Calculated properties

| Crystal | Space group | Functional | Formation energy from the elements [eV/atom] |
|---|---|---|---|
| Y3BiSe6 | P2_1/m, no. 11 | r2SCAN+D4 | -1.73 |